First-principles data

A surface Pd atom (bonded to H and 9 Pd; level with the adsorbate-free surface's top heavy atom; one of 5 alike) beside reacted SiH2Cl2 (split into Cl2Si (on Pd) and 2 × H (on Pd)) on clean Pd(111) surface (coverage 0.95 per nm²) was studied in r²SCAN+rVV10 (remark: other products may be lower), where its Pd–H bond length equals 1.78 Å, its minimum Pd–Pd bond length equals 2.70 Å and its longest Pd-Pd bond distance equals 2.80 Å.